Q: What does HSE06 give for ZnAuAgGeSe4 (I-4, tetragonal)?
A: The volume is 24.8 A^3/atom.

Q: What does PET-OMat-S (machine-learned potential) give for MnZn5 (Cmmm)?
A: The volume is 14.3 A^3/atom.

Task: estimate the PET-OMAD-S (machine-learned potential) result for Sr6Te3S2Se (C2, monoclinic).
Answer: volume 31.7 A^3/atom

Q: What does GFN1-xTB (tight binding) give for SiGe (R-3m, rhombohedral) (+2% biaxial strain parallel to (11-20))?
A: The volume is 23.6 A^3/atom.

Task: estimate the MACE-MPA-0 (machine-learned potential) result for SrNi2Ge (P63/mmc).
Answer: volume 19.9 A^3/atom

Task: estimate the r2SCAN+D4+SOC result for Ga5PAs4 (I-4m2, tetragonal).
Answer: volume 21.9 A^3/atom

Task: estimate the r2SCAN result for SnAgAuBaGe (C2, monoclinic).
Answer: volume 24.8 A^3/atom

Task: estimate the MACE-MPA-0 (machine-learned potential) result for Co2CaSiSb (I4mm, tetragonal) (-2.4% biaxial strain parallel to (001)).
Answer: volume 16.6 A^3/atom